Computed values

Rb2PtBrCl3 in Amm2 by r2SCAN+rVV10 -> hole mass (along a) 3.0 m_e, hole mass (along b) 42 m_e
TiNbAl2 in P4/mmm by r2SCAN -> permittivity at 633 nm (ε1) -1.7, permittivity at 633 nm (ε2) 15
CeGa in Cmcm by r2SCAN -> elastic constant (C11) 79.9 GPa, elastic constant (C12) 32.3 GPa, elastic constant (C13) 22.1 GPa, elastic constant (C22) 85.7 GPa, elastic constant (C23) 22.7 GPa, elastic constant (C33) 94.8 GPa
NiPt5Ag2 in I4/mmm by r2SCAN -> magnetisation 0.19 T, spin polarisation at Fermi level -6 %
C14H10CuI2O5 in P-1 by r2SCAN+rVV10 -> mean Bader basin volume (Cu) 9.2 Å³, mean Bader basin volume (H) 5.5 Å³, mean Bader basin volume (C) 10.4 Å³, mean Bader basin volume (O) 15.1 Å³, mean Bader basin volume (I) 45.1 Å³
Mg5NiAu4 in P4/mmm by r2SCAN -> states at Fermi level with spin-orbit coupling 0.31 per eV per atom
SrAu2GaAl in P4/nmm by r2SCAN -> bulk modulus 78 GPa
Zr3GeC2 in P63/mmc by r2SCAN -> volume 15.4 Å³ per atom
Sr3Zn2Si4 in C2/m by r2SCAN -> elastic constant (C11) 105 GPa, elastic constant (C12) 29.3 GPa, elastic constant (C13) 31.3 GPa, elastic constant (C22) 133 GPa, elastic constant (C23) 32.1 GPa, elastic constant (C33) 123 GPa
Sr2CmOsO6 in P21/c by r2SCAN -> effective density of valence states at 300 K 1.3e+20 per cm³, distance to the next valence band of its spin 0.00 eV, distance to the valence top of the other spin 0.44 eV
MnNbO3 in P-1 by r2SCAN+U -> bulk modulus 163 GPa
Mg7Al in P-6m2 by r2SCAN -> mean Bader basin volume (Mg) 12.1 Å³, mean Bader basin volume (Al) 53.3 Å³